Simulation summary

Sn2Pb3STe4 in Imm2; r²SCAN; ρ: 7.128 g/cm^3; mean NN distance: 3.007 Å; cell length a: 4.497 Å; cell length b: 22.46 Å; unit-cell edge length c: 6.463 Å; mean Pb NN distance: 2.954 Å
Zr2TiNb2N5 in I4mm, #107, substitutional oxygen impurity at the nitrogen site (next to 2 Nb and 4 Zr), 1 in 25; HSE (remark: doubtful: it includes the strain energy of another functional's geometry); substitution energy E_sub: -2.19 eV
Zr3Ni4Si2 in P-62m, (10-10) surface, 21.8 Å film; r²SCAN; work function Φ: 3.79 eV
ScZr2N3, (10-10) film, about 11 Å thick ({211} on the underlying cubic axes), with P for the outermost N; HSE; work function Φ: 4.18 eV
ordered GeS0.25Se0.75 in P2_1, #4, substitutional antimony impurity at the germanium site (site 4 of 4), 1 in 16; optB86b-vdW (remark: doubtful: it includes the strain energy of another functional's geometry); substitution energy E_sub: 0.74 eV
CaInF6 in Fm-3m, (001) surface, 8.6 Å film; GGA-PBEsol; surface energy γ: 0.26 J m-2
SrTcO3 in C2/m, (100) surface, 12.2 Å film; HLE17; computed minimum direct band gap: 0.683 eV
RbCrSnSe4 in Pm, #6; PBEsol+DMFT; max. long-lived d moment (PM state): 3.245 μ_B; largest instantaneous d-shell magnetic moment: 3.451 μ_B
L12 TiIr3 in Pm-3m; GGA-PBEsol; mean density of states in a window of roughly ±0.4 eV centred on E_F: 0.702 states/eV per atom
ZrCu5Al7 in C2, #5, neutral aluminum monovacancy (next to 5 Al, 5 Cu and 2 Zr), 26-atom cell; r²SCAN; average displacement of first-nearest-neighbor atoms away from the defect site: -0.050 Å; maximum host-atom displacement: 0.230 Å
GaAl5 in P-6m2, (11-20) surface, 7.1 Å film; HISS+SOC; work function Φ: 4.17 eV
Be2Sn2P3As in C2, #5, substitutional gallium impurity at the tin site, 1 in 8; HSE (remark: doubtful: it includes the strain energy of another functional's geometry); substitution energy E_sub: 0.23 eV